Calculations on Al5Ni3Pt2 [C2/m, no. 12] ((001) plane strained biaxially by +1.5%) with optB88-vdW yield a density of states within about 0.2 eV of the Fermi level of 0.382 states/eV per atom. Calculations on AuNaTeSe2 [C2/c, no. 15] with GGA-PBEsol yield a formation energy of -0.32 eV/atom. With GGA-PBEsol, we obtain for Ni4Ti3Mg [R-3m, no. 166] a density of states within about 0.2 eV of the Fermi level of 0.962 states/eV per atom, a shear modulus (Hill average) of 54.46 GPa, a Young's modulus (Hill average) of 145.5 GPa, an elastic constant C11 of 233.6 GPa, an elastic constant C12 of 123.6 GPa and an elastic constant C13 of 102.4 GPa. Calculations on C2H6Zn [P2_1/c, no. 14] with GW (G0W0 from r²SCAN) yield a calculated smallest direct gap of 6.968 eV. Calculations on SnAlFe [I4mm, no. 107] with MN15-L yield a net magnetic moment of 0.44 μB/atom. Calculations on VNa3SSe3 [R3m, no. 160] with HSE12s yield a volume of 43.2 Å³/atom. Calculations on KCaBi [P4/nmm] with WC yield a calculated smallest direct gap of 1.143 eV. Calculations on Au5CaGe2 [Immm, no. 71] with r²SCAN yield a calculated band gap of 0.00 eV. With GGA-PBEsol, we obtain for FeSrSb2O6 [R3, no. 146] a bulk modulus of 61 GPa. With r²SCAN, we obtain for TaCu2LiSeS3 [Imm2, no. 44] a calculated band gap of 1.98 eV. Calculations on FeSn2 [I4/mcm] (+1.5% shear strain between [100] and [001]) with GGA-PBEsol yield a density of states within about 0.2 eV of the Fermi level of 0.536 states/eV per atom, a spin polarisation near the Fermi level of -25.26 %, a largest spin moment on one atom of 1.574 μB, an energy relative to the unstrained cell of 0.734 meV/atom and a shear stress of 0.859 GPa. In experiments on unstrained FeSn2 (C16 (CuAl2 type), I4/mcm), the ordered moment is 1.64 μB (for Fe, 5 K). With CHGNet 0.3.0 (machine-learned potential), we obtain for WAs [Pnma] a volume of 16.7 Å³/atom. With r²SCAN, we obtain for GaNbTiHf [P4mm, no. 99] a density of 9.036 g/cm³, a mean distance to the nearest neighbour of 2.823 Å, a lattice constant a of 3.365 Å, a lattice constant c of 6.312 Å and a mean distance from the Ga site to its 14 nearest neighbours of 3.044 Å. Calculations on Sr3HfTiMnO9 [P3m1] with r²SCAN yield a net magnetic moment of 0.20 μB/atom. With HSE, we obtain for AlGa2B2As5 [R3m, no. 160] (ordered, space group R3m, 40% unlike pairs) a volume of 19.0 Å³/atom. Calculations on Zn2AgMgSe4 [C2, no. 5] with r²SCAN+SOC (remark: doubtful: it includes the strain energy of another functional's geometry) yield an energy relative to the I-42m order of -1.415 meV/atom. With HSE, we obtain for Na2BaGeSSe3 [P1, no. 1] a formation energy of -1.26 eV/atom. Calculations on Ru3Mo2Co [P-6m2, no. 187] with r²SCAN yield a net magnetic moment of 0.35 μB/atom. With r²SCAN, we obtain for Ge3Si4C5 [P3m1, no. 156] a formation energy of 0.66 eV/atom. With HSE06+D3, we obtain for C7H5NO5 [P-1, no. 2] ((100) plane strained biaxially by +1.6%) a calculated band gap of 3.61 eV. Calculations on Cd5HgSe4Te2 [P3m1] with PET-OMat-S+D3(BJ) (machine-learned potential) (remark: without LO-TO splitting) yield a highest zone-center phonon frequency of 190 cm-1. Calculations on PtNi [Pmma, no. 51] (at 3 gigapascals) with MEAM (force field) yield a volume of 12.9 Å³/atom. Calculations on WSrBa2O6 [C2/m, no. 12] with GGA-PBEsol yield a volume of 15.6 Å³/atom. Calculations on KSbF6 [R-3, no. 148] with GGA-PBEsol (remark: doubtful) yield a hole mass (harmonic mean over directions) of 7.888 m_e.